First-principles data

CH2CHN(CH2)CH2(a) → CH2CHNCH2(a) + CH2(a) at the Si-terminated NiSi2(111) surface by rev-vdW-DF2 (remark: this method missed its lab check) => intrinsic activation energy of the surface step, from the adsorbed reactant 1.44 eV
gaseous ZrOI, name: iodooxozirconium by r2SCAN-D4//ωB97X-D3(BJ) (remark: not checked against measurements) => vertical ionization potential 7.10 eV, AIE 7.08 eV, AEA 1.54 eV
rhodium metal in Fm-3m, No. 225, suspended (100)-oriented film, 1.14 nm in thickness,, 6 atomic planes, ordered array of 6.9 F adatoms per nm² on the upper surface, at 300 K, current flow in the [001] direction by RPBE on rescaled r2SCAN geometries (remark: not checked against measurements) => ballistic electrical conductance per unit width with a rigid -0.2 eV shift of the Fermi level 21.9 G₀/nm, ballistic electrical conductance per unit width with a rigid -0.1 eV shift of the Fermi level 21.3 G₀/nm, ballistic electrical conductance per unit width with a rigid +0.1 eV shift of the Fermi level 20.1 G₀/nm, ballistic electrical conductance per unit width with a rigid +0.2 eV shift of the Fermi level 20.2 G₀/nm
a-In–Ga–Zn–O with cation ratio In:Ga:Zn = 1:1:4, O atom (of a hydroxyl; neighbours Zn at 2.00 Å (which has 4 O), Zn at 2.03 Å (4 O), Zn at 2.08 Å (6 O); H at 1.002 Å; 1.0 Å from the defect) at interstitial H (charge +1; as a hydroxyl; nearest metals Zn at 2.4 Å, Zn at 2.4 Å, Zn at 2.5 Å, Zn at 2.7 Å and Zn at 2.8 Å) by HSE06 ΔSCF on r2SCAN geometries (remark: a learned potential made the glass; without the cell's charged background, about 0.2 eV higher per unit of positive charge) => O 1s core-level binding energy shift relative to the O average in the defect-free film 0.86 eV
breakdown of CCNH2 already adsorbed on cobalt (0001) into CNH2* and adsorbed C by RPBE//rev-vdW-DF2 => intrinsic activation energy of the surface step, from the adsorbed reactant 1.06 eV
bare Ru(0001), reaction Ta(NMe2)5 → Ta(NMe2)4* + NMe2* (dissociative adsorption), 1.01 nm² cell by r2SCAN+rVV10 (remark: other bonds change too) => zero-point correction to ΔE_rxn, from the separated reactants to the product -0.04 eV
transition state of the gas-phase reaction HfCpCl3 + cyclo[NHSiH2NHSiH2] → Hf(NHSiH2NHSiH2Cl)CpCl2, singlet path; second reactant: a molecular model of a silazane ring of two Si; surface modeled: silicon nitride by ωB97X-D3(BJ) => absolute frequency of the imaginary mode 61 cm⁻¹, q_Hirshfeld (first reactant fragment) 0.08 e
layered hexagonal AlN (layers constrained to be planar) doped with 18.8% Zn on the cation sublattice and charge-compensated by 6.25% vacancies on the N sublattice, cell and ions relaxed to zero stress, single Al39Zn9N45 SQS cell by DFT (PBEsol) (remark: not checked against measurements) => a 3.341 angstrom, c-axis lattice parameter 4.192 angstrom
gas-phase reaction RuCpEt(CO)2 + SiH4 → RuCpH(CO)2 + SiH3Et by PBE0-D3(BJ) (remark: not checked against measurements) => reaction enthalpy at 298 K -65.2 kJ mol⁻¹, reaction entropy at 298 K and 1 bar 30 J/(mol K)
hydrogenated amorphous silicon carbonitride (a-SiCN:H, 21 at.% H, Si46N32C26H28 cell), one Ne atom, lowest-energy interstitial site of one cell, centre 2.34 Å from the nearest pristine host atom, shortest contact with the host Ne···H 2.35 Å by rev-vdW-DF2 on r2SCAN+rVV10 geometries (remark: not checked against measurements; the glass is a bond-switching model; bonds of the glass change; counted from a lower form of the glass) => binding energy of the dissolved species in the host (free gas as zero, negative if bound) -0.12 eV
Si2H6* dissociation to SiH3SiH2* + H* over the Ru/Si-terminated CsCl-type RuSi(110) slab by rev-vdW-DF2 (remark: not checked against measurements; an adsorbate has partly split; a bond is so stretched that an adsorbate may be little more than its pieces) => surface reaction energy ΔE, each adsorbate in its own cell 0.12 eV
Y/Al co-doped SrTiO3 perovskite (1 Y replacing Sr and 1 Al replacing Ti per 8 f.u.), one SQS supercell relaxed to zero stress, P1 symmetry by r2SCAN+rVV10 (remark: not checked against measurements) => effective CN of Y atoms 8.7, maximum Y displacement from the ideal position 0.31 angstrom, ⟨Ti–X⟩ bond length 1.949 angstrom, length of the shortest bond to any titanium atom 1.875 angstrom, effective CN of Ti atoms 5.9, maximum Ti displacement from the ideal position 0.10 angstrom
Ag2BiO3 in Pnna, No. 52, r2SCAN-optimized geometry with lattice parameters a < b < c by DFT (PBEsol) (remark: its Fermi surface is small, so slight doping could change this greatly) => ballistic-limit conductance per cross-sectional area, current crossing the (001) plane 0.0287 ×10¹⁵ S/m², ballistic-limit conductance per cross-sectional area, current crossing the (100) plane 0.0342 ×10¹⁵ S/m², ballistic-limit conductance per cross-sectional area, current crossing the (010) plane 0.0713 ×10¹⁵ S/m², ballistic-limit conductance per cross-sectional area, current crossing the (110) plane 0.0522 ×10¹⁵ S/m², ballistic-limit conductance per cross-sectional area, current crossing the (101) plane 0.0356 ×10¹⁵ S/m², ballistic-limit conductance per cross-sectional area, current crossing the (011) plane 0.0622 ×10¹⁵ S/m²
CH3NH2 adsorbed on the Ir(111) surface by detailed balance with unit sticking on RPBE//rev-vdW-DF2 (remark: the same calculation in rev-vdW-DF2 missed its lab check on binding energies) => log10 of the desorption rate constant in s⁻¹ at 200 °C 10.0, log10 of the desorption rate constant in s⁻¹ at 300 °C 11.2, log10 of the desorption rate constant in s⁻¹ at 400 °C 11.9
amorphous In-Zn oxide (In:Zn = 1:2), Zn atom (bonded to 4 O; 3.69 Å from the defect) at an O vacancy holding one H (charge -1; as H on metal; the missing O was bonded to 1 In and 3 Zn; nearest metals In at 1.9 Å, Zn at 1.9 Å, Zn at 2.3 Å, Zn at 2.4 Å and Zn at 3.6 Å) by r2SCAN meta-GGA (remark: not checked against measurements; a learned potential made the glass; it may ionize in a larger cell; metals trap two of the electrons, and in HSE06 such forms are almost never as stable as charge +1; without the cell's charged background, about 0.2 eV higher per unit of positive charge; with the core hole its sign may differ) => Zn 1s binding energy shift without final-state effects, relative to the Zn average in the defect-free film -0.03 eV, initial-state Zn 1s core-level binding energy shift relative to the same atom in the defect-free structure 0.02 eV
amorphous InGaZnO4 cooled from the melt at 3 K/ps, O atom (neighbours Zn at 2.13 Å (which has 4 O), In at 2.16 Å (5 O), In at 2.16 Å (4 O), In at 2.28 Å (5 O); 2.83 Å from the defect) at an O vacancy (charge +2; the missing O was bonded to 3 In; nearest metals In at 2.2 Å, In at 2.3 Å, In at 2.4 Å, Zn at 2.8 Å and Ga at 3.4 Å) by r2SCAN ΔSCF (remark: not checked against measurements; a learned potential made the glass; includes a lasting rearrangement of the glass; without the cell's charged background, about 0.2 eV higher per unit of positive charge) => O 1s core-level binding energy shift relative to the O average in the defect-free film 0.70 eV
bare tungsten(110), reaction Hf(NEtMe)4 → C12H31HfN4* + H* (by C-H scission; Hf(NEtMe)4 = tetrakis(ethylmethylamido)hafnium) at a full inhibitor layer of trimethoxy(propyl)silane (bound by Si(nPr)(OMe)3 → SiC5H13O2* + CH2O* + ½ H2; 2.0 per nm²), less one molecule per cell,, 1.48 nm² supercell, gas pressure 10 Pa by transition-state theory on optB88-vdW//r2SCAN+rVV10 (remark: not checked against measurements; an unconfirmed saddle; assumes that the H is carried off; the reference layer relaxed to a lower form; with estimated vibrations) => log10 of the net rate per site in s⁻¹ at 150 °C, ignoring competing reactions 3.3, log10 of the net rate per site in s⁻¹ at 250 °C, ignoring competing reactions 2.4, log10 of the net rate per site in s⁻¹ at 350 °C, ignoring competing reactions 0.9
Ti5Si3 in P63/mcm, Ru on Si's site, rich limits set by the pure elements or spontaneous vacancies, ignoring other compounds by optB86b-vdW on r2SCAN geometries (remark: not checked against measurements) => solution energy of Ru under Ti-rich conditions, relative to bulk Ru -0.31 eV, solution energy of Ru under Si-rich conditions, relative to bulk Ru 1.75 eV
amorphous SiO2 with 4.1 F per nm², surface O atom (bonded to 2 Si; 2.7 Å below the surface's top heavy atom; one of 14 alike) by PBEsol ΔSCF on r2SCAN+rVV10 geometries (remark: its lab check passed, but had no case like this; one small patch, and a learned potential made the glass; the surface is metastable, as it has a lower form) => O 1s core-electron binding energy (CEBE) relative to vacuum after calibration to a single measured line 538.78 eV, EB(O 1s) − EB(substrate O 1s) 0.01 eV
amorphous In-Ga-Zn oxide (In:Ga:Zn = 10:1:1), H atom (neighbours In at 1.77 Å (which has 3 O), In at 2.04 Å (5 O); nearest O at 2.48 and 2.78 Å) at an O vacancy holding two H (charge +2; as one H on metal and a hydroxyl; the missing O was bonded to 3 In; nearest metals In at 1.8 Å, In at 2.3 Å, In at 2.3 Å, In at 3.2 Å and In at 3.6 Å) by LAK on r2SCAN geometries (remark: such values missed their lab check, which had only other elements; a learned potential made the glass) => ²H quadrupole coupling C_Q (eQV_zz/h) 0.069 MHz, asymmetry parameter of the nuclear quadrupole interaction 0.32
HfO2/SiO2 gate stack on Si(110), Si atom (bonded to 3 Si at 2.33 to 2.36 Å; 0.0 Å from the defect's centre; 0.4 Å into the Si from the Si/SiO2 interface at the channel's upper face) at a Si dangling bond (backed by three Si, a centre of the Pb family) (charge -1; 0.4 Å into the Si from the Si/SiO2 interface at the channel's upper face) in a stack by r2SCAN ΔSCF on HSE06 geometries (remark: atoms' shifts narrowly missed their lab check; one small model of the interface; the frozen core made Si's shifts 12% too large in test molecules) => Si 2p BE shift vs. the same atom without the defect -1.44 eV
H-passivated Si(111) surface with one H bonded to each top-layer Si, band of the rock of CH3 bonded to Si (mixed with the antisymmetric Si-C stretch of CH3 bonded to Si; the 2nd highest in wavenumber of 3 such; 2 modes per cell) at the reacting site after the step Si-H* + SiMe3(NMe2) → Si-SiMe3* + HNMe2, 1.2 nm² per periodic cell by r2SCAN+rVV10 (remark: the product may have lower forms) => portion of the band attributable to the stated motion 56 %
gaseous SnCl2(OMe2), name: dichloro(dimethyl ether)tin by r2SCAN-D4//ωB97X-D3(BJ) (remark: not checked against measurements) => vertical ionization potential 9.06 eV, AIE 8.60 eV, adiabatic electron affinity EA_ad (anion fragments into a weakly bound complex) 1.16 eV, vertical detachment energy (VDE) of the anion as a loosely bound fragment complex 1.96 eV
gas-phase dissociative electron attachment e⁻ + BCl2(SMe) → BCl(SMe)⁻ + Cl by r2SCAN-D4//ωB97X-D3(BJ) (remark: not checked against measurements) => thermodynamic energy threshold E_thr at 0 K 4.07 eV